Computed values

LiMgIrSn (F-43m, no. 216)
functional: r²SCAN
electrical resistivity at 300 K: 10.4 μΩ·cm

W6PtAl (Pm-3, no. 200), at the lattice parameters of Nb6PtAl
functional: GGA-PBEsol
electrical resistivity at 300 K: 54.7 μΩ·cm

Zr2CN (I41/amd, no. 141)
functional: GGA-PBEsol
electrical resistivity at 300 K: 12.7 μΩ·cm

Ti2Al (Immm, no. 71)
functional: GGA-PBEsol
electrical resistivity at 300 K: 24.2 μΩ·cm

ZrTi3C4 (Pm-3m, no. 221)
functional: r²SCAN
electrical resistivity at 300 K: 20.2 μΩ·cm

TiPtRhZn (I-4m2), on the lattice of TiPtNiZn
functional: GGA-PBEsol
electrical resistivity at 300 K: 8.9 μΩ·cm

TiMoSi4 (F222, no. 22)
functional: r²SCAN
electrical resistivity at 300 K: 25.3 μΩ·cm

Ta3W (Fm-3m), on the lattice of V3W
functional: GGA-PBEsol
electrical resistivity at 300 K: 4.0 μΩ·cm

Mg4LiAg2 (R-3m, no. 166), at the lattice parameters of Mg4PdAg2
functional: r²SCAN
electrical resistivity at 300 K: 6.2 μΩ·cm

β-LiAl (Fd-3m), +0.75% biaxial strain in the (110) plane
functional: r²SCAN
electrical resistivity at 300 K: 38.6 μΩ·cm
measured: unstrained LiAl (NaTl type, Fd-3m): resistivity 10 μΩ cm (approximate value)

Al5Zn (P-6m2, no. 187)
functional: r²SCAN
electrical resistivity at 300 K: 4.5 μΩ·cm

Ta2IrCo5 (Amm2, no. 38)
functional: GGA-PBEsol
electrical resistivity at 300 K: 13.8 μΩ·cm

IrB (Pnma)
functional: GGA-PBEsol
electrical resistivity at 300 K: 11.5 μΩ·cm

Hf4GaAlN2 (P-6m2, no. 187)
functional: r²SCAN
electrical resistivity at 300 K: 23.4 μΩ·cm

TaNb2N3 (P63/mmc, no. 194)
functional: r²SCAN
electrical resistivity at 300 K: 23.1 μΩ·cm

Sc2AlSi2 (Immm, no. 71)
functional: GGA-PBEsol
electrical resistivity at 300 K: 19.3 μΩ·cm

NbNi2Al3 (P4/mmm, no. 123)
functional: r²SCAN
electrical resistivity at 300 K: 12.9 μΩ·cm

SrZnInSi2 (Imm2, no. 44)
functional: GGA-PBEsol
electrical resistivity at 300 K: 23.2 μΩ·cm

PtRu (R-3m, no. 166)
functional: GGA-PBEsol
electrical resistivity at 300 K: 11.3 μΩ·cm

TaCuAl (I4mm, no. 107)
functional: GGA-PBEsol
electrical resistivity at 300 K: 17.4 μΩ·cm

BaAuSi3 (I4mm, no. 107)
functional: r²SCAN
electrical resistivity at 300 K: 19.0 μΩ·cm

WMoGeSi3 (P4/mmm)
functional: r²SCAN
electrical resistivity at 300 K: 15.0 μΩ·cm

TiAl2 (P63/mmc), on the lattice of ScAl2
functional: r²SCAN
remark: doubtful
electrical resistivity at 300 K: 49.3 μΩ·cm

TiSe (Pnma, no. 62)
functional: GGA-PBEsol
remark: doubtful
electrical resistivity at 300 K: 62.2 μΩ·cm

Nb3Ru (P4/mmm, no. 123)
functional: r²SCAN
electrical resistivity at 300 K: 8.6 μΩ·cm

Nb4TiMo3 (P4/mmm, no. 123)
functional: GGA-PBEsol
electrical resistivity at 300 K: 23.8 μΩ·cm

Zr2C (P-3m1, no. 164)
functional: r²SCAN
electrical resistivity at 300 K: 25.0 μΩ·cm

HfZrSi2As2 (P4mm, no. 99), at the lattice parameters of HfZrGe2As2
functional: r²SCAN
electrical resistivity at 300 K: 25.0 μΩ·cm

HfZrCN (Pmn21, no. 31)
functional: r²SCAN
electrical resistivity at 300 K: 19.3 μΩ·cm

Mg2Al (P63/mmc, no. 194)
functional: r²SCAN
electrical resistivity at 300 K: 7.1 μΩ·cm

Ti3MoC4 (R-3m)
functional: GGA-PBEsol
electrical resistivity at 300 K: 37.4 μΩ·cm

NbAuAl (P-6m2, no. 187)
functional: r²SCAN
electrical resistivity at 300 K: 70.9 μΩ·cm